Simulation summary

ScAlN2 (Pmmm) was studied in hybrid DFT (HSE06), where its theoretical minimum direct band gap equals 1.807 eV.